Computed values

Formula  Space group  measured  Method  Total magnetic moment per atom [Bohr magnetons per atom]
MnNiRhSn  F$\bar{4}$3m  MnNiRhSn (L2_1 Heusler, Fm-3m): saturation moment per atom 1.01 μB  DFT (r2SCAN)  1.25
CrN$_3$Zn$_2$  Cmc2$_1$  -  DFT (r2SCAN)  0.17
RbInTe2  I4/mcm  -  r²SCAN+rVV10  0.00
LaNi$_2$Sn$_2$  P4/nmm  -  DFT (r2SCAN)  0.00